## tetragonal hafnium(IV) oxide, (101) surface, film 8.8 angstroms in thickness
HISS+SOC results
ionization energy: 8.39 eV

## monoclinic LiAuS2 (space group C2/m, no. 12), (100) surface, film 16.8 angstroms in thickness
AM05 results
ionization energy: 5.66 eV

## orthorhombic InGaPSb (space group Pmm2, no. 25), (100) surface, film 14.7 angstroms in thickness
r²SCAN results
ionization energy: 4.63 eV

## GaAlNSb (space group Cc), (010) surface, 3.7 Å film
optB88-vdW results
ionization energy: 5.30 eV

## AsP5, 2D form
PBEsol results
remark: doubtful
ionization energy: 4.91 eV

## lead hexafluorozirconate (PbZrF6), thin (110)-oriented layer, roughly 9 Å in thickness, outermost F sites occupied by H
LDA results
ionization energy: 6.03 eV

## orthorhombic Ga5N2P3 (space group Imm2, no. 44), (100) surface, film 3.6 angstroms in thickness
HSE06 results
ionization energy: 6.29 eV

## orthorhombic CaAs2 (space group Pnma, no. 62), (010) surface, film 9.4 angstroms in thickness
mTASK results
ionization energy: 3.67 eV

## triclinic Si2Te2I (space group P-1, no. 2), 2D form, 4-layer
LDA results
ionization energy: 5.05 eV

## trigonal CaMg5P4 (space group P-3m1, no. 164), (11-20) surface, film 8.4 angstroms in thickness
HSE12s results
ionization energy: 4.75 eV

## Sn4PtS3Se7 (space group Cm), sheet, 2 layers
r²SCAN results
remark: doubtful
ionization energy: 6.27 eV

## PbMn2I6 (space group C2/m), sheet, 2 layers
LDA results
ionization energy: 5.62 eV

## orthorhombic WSTe (space group Pmma, no. 51), 2D form, 3-layer
LDA results
ionization energy: 5.02 eV

## orthorhombic MgB2C2 (space group Pnnm, no. 58), (001) surface, film 9.7 angstroms in thickness
mBEEF results
ionization energy: 5.38 eV

## cubic cadmium monoxide (CdO) (space group Pm-3n, no. 223), (111) surface, film 7.2 angstroms in thickness
LDA results
ionization energy: 6.16 eV

## WMoS4, neutral antisite S on the W sublattice in a sheet, 24-atom simulation cell
HSEsol results
ionization energy: 5.88 eV